Formula  Space group  Case  Method  Remark  Result
rhombohedral ordered In0.25Al0.75P0.25Sb0.75  R3m  -  optPBE-vdW  -  calculated smallest direct gap 0.191 eV
CuZnHgBS4  I-4  -  SevenNet-l3i5 (machine-learned potential)  -  volume 18.4 Å³ per atom
MgS2  Pa-3  -1% biaxial strain in the (001) plane  hybrid DFT (HSE06)  -  calculated band gap 3.64 eV
tetragonal Zr-Ag-Al compound Zr2AgAl2  P4/mbm  -  DFT-PBEsol  -  calculated band gap 0.00 eV
WMoTe4  R3m  -  PBEsol+DMFT  -  calculated band gap 0.76 eV
orthorhombic B5N4Sb  Imm2  -  r2SCAN+rVV10  -  density of states within about 0.2 eV of the Fermi level 0.163 states/eV per atom
tetragonal ordered K0.5Li0.5AlSi  P4mm  -  DFT (LDA)  -  density of states within about 0.2 eV of the Fermi level 0.153 states/eV per atom
orthorhombic indium aluminum arsenide (In2AlAs3)  Imm2  -  hybrid DFT (HSE06)  -  calculated band gap 1.10 eV
tetragonal chromium aluminum silicide (Cr6AlSi)  P4/mmm  -  DFT (r2SCAN)  doubtful  density of states within about 0.2 eV of the Fermi level 0.471 states/eV per atom; spin polarisation near the Fermi level -98.61 %; largest spin moment on one atom 2.442 μB
cubic Ir-Pd-Cu-Ga compound IrPdCuGa  F-43m  at 10 gigapascals  optPBE-vdW  -  density of states within about 0.2 eV of the Fermi level 0.347 states/eV per atom; mean Fermi velocity 5.740 10⁵ m/s
cubic Ti-V-Ru compound TiV2Ru  F-43m  -  hybrid DFT (HSE06)  -  volume 13.6 Å³ per atom
wolframite-type scandium orthotantalate  P2/c  -2% [010] uniaxial strain  evGW@r2SCAN  -  calculated band gap 6.80 eV
Ta2CoRu5  I4/mmm  -  DFT-PBEsol  -  volume 13.9 Å³ per atom
orthorhombic Ag-Pt-Cu-Al compound Ag3PtCu2Al2  Fmmm  -  DFT-PBEsol  -  transverse speed of sound in a polycrystal 1.931 km/s; elastic Debye temperature 266.3 K
monoclinic Bi2BaS2O4  C2  -  DFT (LDA)  -  volume 19.6 Å³ per atom
trigonal ordered Ba0.5Ca0.5AgAs  P-3m1  (11-20) in-plane biaxial strain of -1%  DFT (r2SCAN)  -  lattice constant a 4.522 Å; lattice constant c 8.239 Å; density 6.132 g/cm³; mean distance to the nearest neighbour 2.834 Å; shortest distance from Ag to its first shell of neighbours 2.617 Å; longest distance from Ag to its first shell of neighbours 2.631 Å